Computed values

When rock-salt CdO is calculated with WC, the D(E) averaged from about 0.2 eV below to about 0.2 eV above EF is 0.050 states/eV per atom. We ran GGA-PBEsol on the (110) surface of W4Ag (I4/mmm) (6.8 Å film) and found that its D(E) averaged from about 0.2 eV below to about 0.2 eV above EF is 0.986 states/eV per atom. When LaIn3 (111) (No. 221) (thickness t = 10.8 Å) is calculated with GGA-PBE, the D(E) averaged from about 0.2 eV below to about 0.2 eV above EF is 0.554 states/eV per atom. We ran GGA-PBEsol on the (11-20) surface of hexagonal Ag2O (P-3m1) (4.6 Å film) and found that its D(E) averaged from about 0.2 eV below to about 0.2 eV above EF is 0.973 states/eV per atom. We ran r²SCAN on Hf2CO (No. 166) and found that its D(E) averaged from about 0.2 eV below to about 0.2 eV above EF is 0.247 states/eV per atom and its Fermi-surface average of vF is 7.508 10⁵ m/s. We ran LDA on NiCuAl (100) (No. 107) (thickness t = 4.4 Å) (remark: doubtful) and found that its D(E) averaged from about 0.2 eV below to about 0.2 eV above EF is 0.545 states/eV per atom. When the (001) surface of γ-TiCu (P4/nmm) (5.8 Å film) is calculated with r²SCAN, the D(E) averaged from about 0.2 eV below to about 0.2 eV above EF is 2.111 states/eV per atom. We ran GGA-PBE on the (111) surface of Ni (Fm-3m) (9.9 Å film) and found that its D(E) averaged from about 0.2 eV below to about 0.2 eV above EF is 1.619 states/eV per atom, its spin polarization near EF is -79.65 % and its largest local spin magnetic moment μ_spin is 0.679 μB. When Co2PtNiAl4 (110) (No. 123) (thickness t = 4.0 Å) is calculated with GGA-PBEsol, the D(E) averaged from about 0.2 eV below to about 0.2 eV above EF is 0.980 states/eV per atom. When a free-standing 2D crystal of FeSe (No. 129) (2L) is calculated with LDA (remark: doubtful), the D(E) averaged from about 0.2 eV below to about 0.2 eV above EF is 0.716 states/eV per atom. When AgAl (No. 187) is calculated with GGA-PBE, the D(E) averaged from about 0.2 eV below to about 0.2 eV above EF is 0.241 states/eV per atom and the Fermi-surface average of vF is 9.911 10⁵ m/s. When L10 TiAl (110) (thickness t = 8.0 Å) is calculated with WC, the D(E) averaged from about 0.2 eV below to about 0.2 eV above EF is 1.111 states/eV per atom. We ran GGA-PBEsol on W3GeSi5 (Fmm2) (remark: doubtful) and found that its D(E) averaged from about 0.2 eV below to about 0.2 eV above EF is 0.097 states/eV per atom. When Ru2Al3 (001) (No. 139) (thickness t = 21.4 Å) is calculated with r²SCAN (remark: doubtful), the D(E) averaged from about 0.2 eV below to about 0.2 eV above EF is 0.207 states/eV per atom. When CoPd3Ni2 (C2/m) is calculated with LDA, the D(E) averaged from about 0.2 eV below to about 0.2 eV above EF is 1.273 states/eV per atom, the spin polarization near EF is -73.39 % and the largest local spin magnetic moment μ_spin is 1.972 μB. We ran GGA-PBE on WTiC2 (11-20) (No. 166) (thickness t = 7.6 Å) and found that its D(E) averaged from about 0.2 eV below to about 0.2 eV above EF is 0.506 states/eV per atom. We ran GGA-PBEsol on the (10-10) surface plane of melonite (NiTe2) (thickness t = 13.3 Å) and found that its D(E) averaged from about 0.2 eV below to about 0.2 eV above EF is 0.568 states/eV per atom. We ran GGA-PBEsol on B2 RuAl (Pm-3m) and found that its D(E) averaged from about 0.2 eV below to about 0.2 eV above EF is 0.773 states/eV per atom and its Fermi-surface average of vF is 5.696 10⁵ m/s. We ran LDA on marcasite-type NiSb2 (010) (thickness t = 6.4 Å) and found that its D(E) averaged from about 0.2 eV below to about 0.2 eV above EF is 0.899 states/eV per atom. We ran GGA-PBEsol on Pt2GaSb (100) (No. 31) (thickness t = 5.7 Å) and found that its D(E) averaged from about 0.2 eV below to about 0.2 eV above EF is 0.566 states/eV per atom. We ran GGA-PBEsol on Ta3Ge4Si2 (C2) (remark: doubtful) and found that its D(E) averaged from about 0.2 eV below to about 0.2 eV above EF is 0.365 states/eV per atom. We ran r²SCAN on TiPtNiAl3 (010) (No. 38) (thickness t = 5.8 Å) and found that its D(E) averaged from about 0.2 eV below to about 0.2 eV above EF is 0.555 states/eV per atom. When LaCuCoGe2 (No. 119) is calculated with GGA-PBEsol, the D(E) averaged from about 0.2 eV below to about 0.2 eV above EF is 0.737 states/eV per atom, the spin polarization near EF is -36.99 % and the largest local spin magnetic moment μ_spin is 0.815 μB. We ran PBE+D3(BJ) on a (001)-oriented film of MgO (about 8 Å thick, with tellurium in place of the outermost oxygen) and found that its D(E) averaged from about 0.2 eV below to about 0.2 eV above EF is 0.299 states/eV per atom.